formula & symmetry & system & method & remark & theoretical band gap [eV] \\
\hline
YPt2Ga & P63/mmc & (11-20) surface, 10.8 Å film & HSE06 & - & 0.00 \\
Rb2SrSn2Se4 & C2/m & (010) surface, 6.3 Å film & HSE06 & - & 2.25 \\
Nb2Rh & I4/mcm & (100) surface, 9.3 Å film & HSE06 & - & 0.00 \\
FeRh$_4$(101) surface & I4/mmm & film thickness 7.9 Å & PBEsol+DMFT & not the ground state & 0.00 \\
CaRuCoSi$_2$(100) surface & I$\bar{4}$m2 & film thickness 8.0 Å & HSE06 & - & 0.00 \\
Tb$_2$Pd$_2$In & P4/mbm & - & PBEsol & - & 0.00 \\
YCu$_4$ & I4/mmm & - & HSE06 & - & 0.00 \\
cobalt monosilicide (CoSi) & P2$_1$/c & - & HSE06 & - & 0.00 \\